{"compound": "CdAsP", "space_group": "C2", "system": "at 1 GPa", "method": "HSE", "computed energy gap [eV]": 0.00}
{"compound": "C6H4Br2O2S", "space_group": "Pc", "system": "-2% biaxial strain in the (001) plane", "method": "r2SCAN+D3(BJ)", "computed energy gap [eV]": 3.17}
{"compound": "BaLi4P2", "space_group": "Cmmm", "method": "DFT-LDA", "computed energy gap [eV]": 0.00}
{"compound": "MgIn2Se4", "space_group": "I-4", "method": "HSE06+D3", "computed energy gap [eV]": 2.36}
{"compound": "PbSi6CGe6", "space_group": "Cm", "system": "+1% biaxial strain in the (001) plane", "method": "optB88-vdW", "computed energy gap [eV]": 0.00}
{"compound": "Ga2InAs2Sb", "space_group": "P3m1", "method": "r2SCAN+D3(BJ)", "computed energy gap [eV]": 0.00}
{"compound": "Ru5Co", "space_group": "Pmmm", "method": "r²SCAN", "computed energy gap [eV]": 0.00}
{"compound": "Ba2MgS2Br2", "space_group": "I4/mmm", "system": "+1.2% biaxial strain in the (001) plane", "method": "WC", "computed energy gap [eV]": 2.50}
{"compound": "InYAl2N4", "space_group": "P3m1", "system": "-1.5% biaxial strain in the (0001) plane", "method": "M06-2X", "computed energy gap [eV]": 5.19}
{"compound": "AgZn2ScSe4", "space_group": "Pm", "method": "HSE", "computed energy gap [eV]": 1.90}
{"compound": "ordered Sr0.8Ca0.2Te", "space_group": "R-3m", "method": "GGA-PBEsol", "computed energy gap [eV]": 1.49}
{"compound": "TiPt7", "space_group": "I4/mmm", "system": "-0.5% biaxial strain in the (001) plane", "method": "BEEF-vdW", "computed energy gap [eV]": 0.00}
{"compound": "VSe", "space_group": "P63/mmc", "system": "+1.2% biaxial strain in the (10-10) plane", "method": "HISS", "remark": "not the ground state", "computed energy gap [eV]": 2.40}
{"compound": "CuMoF6", "space_group": "R-3", "method": "AM05+U", "computed energy gap [eV]": 0.00}
{"compound": "Y2FeAu", "space_group": "P4/mmm", "system": "+1.5% biaxial strain in the (001) plane", "method": "HSE", "computed energy gap [eV]": 0.00}
{"compound": "Ni2Se3", "space_group": "Cmcm", "method": "B3PW91", "computed energy gap [eV]": 1.68}